DFT results

When the reaction O-H* + SiH3Cl → O-SiH3* + HCl on amorphous HfO2 with 6.7 OH per nm² (1.19 nm² cell) is calculated with ωB97M-V//r2SCAN+rVV10 (remark: not checked against measurements; one patch of a glass that a learned potential made), the reaction energy (from the separated reactants to the separated products, with the surface annealed) is -0.33 eV.
When the reaction Ru(acac)3 → C15H20O6Ru* + H* (by C-H scission; Ru(acac)3 = tris(acetylacetonato)ruthenium) at a full inhibitor layer of (dimethylamino)trimethylsilane (bound by SiMe3(NMe2) → SiC5H14N* + ½ H2; 1.9 per nm²) on clean (0001) facet of Ru (1.57 nm² periodic slab model) is calculated with rev-vdW-DF2//r2SCAN+rVV10 (remark: not checked against measurements; the inhibitors move aside, over an unknown barrier), the reaction energy (from the separated reactants to the adsorbed products) is -0.54 eV.
When the reaction MoO2Cl2 → MoO2Cl2* (between the inhibitors) at a full inhibitor layer of butanoic acid (bound by nPrCOOH → C4H7O2* + ½ H2; 5.6 per nm²), less one molecule per cell, on bare TiN(100) surface (1.78 nm² periodic slab model) is calculated with r2SCAN+rVV10 (remark: not checked against measurements), the reaction energy (from the separated reactants to the adsorbed products) is -2.50 eV.
When the reaction C5H4N* + H2 → pyridine + H* at a full inhibitor layer of pyridine (bound by pyridine → C5H4N* + ½ H2; 4.6 per nm²) on clean (110) facet of Mo (1.54 nm² periodic slab model) is calculated with r2SCAN+rVV10 (remark: this method missed its lab check on layers' densities and losses), the reaction energy (from the separated reactants to the adsorbed products) is 0.46 eV, the reaction energy (from the separated reactants to the separated products) is 0.96 eV and the desorption energy of the gaseous product is 0.50 eV.
We ran rev-vdW-DF2//r2SCAN+rVV10 on the reaction O-H* + Ru(tmm)(CO)3 → O-Ru(CO)3(tmm·H)* (Ru(tmm)(CO)3 = tricarbonyl(trimethylenemethane)ruthenium) at a full inhibitor layer of aniline (bound by aniline + OH* → C6H6N* + H2O; 2.7 per nm²) on amorphous MoO3 surface bearing 4.1 OH groups per square nanometer, a model of the native oxide on Mo metal (1.46 nm² periodic slab model) (remark: not checked against measurements; a structure isn't fully relaxed; a surface atom is drawn up, over an unknown barrier; one patch of a glass that a learned potential made) and found that its reaction energy (from the separated reactants to the adsorbed products) is 0.15 eV.
When the reaction [C6H5N]H* + Hf(NMe2)4 → [C6H5N]Hf(NMe2)3* + HNMe2 (Hf(NMe2)4 = tetrakis(dimethylamido)hafnium) at a full inhibitor layer of aniline (bound by aniline → C6H6N* + H*; 1.4 per nm²) on dried amorphous SiO2, with strained, exposed Si and 1.4 free OH per nm² (1.45 nm² cell) is calculated with r2SCAN+rVV10 (remark: not checked against measurements; one patch of a glass that a learned potential made; the slab has a lower form), the reaction energy (from the separated reactants to the adsorbed products) is -1.44 eV and the reaction energy (from the separated reactants to the separated products) is -0.59 eV.
We ran RPBE//r2SCAN+rVV10 on the reaction Ru(EtCp)2 → C14H17Ru* + H* (by C-H scission; Ru(EtCp)2 = bis(ethylcyclopentadienyl)ruthenium) on clean (110) facet of Cu (1.08 nm² periodic slab model) (remark: not checked against measurements) and found that its reaction energy (from the separated reactants to the adsorbed products) is 1.29 eV.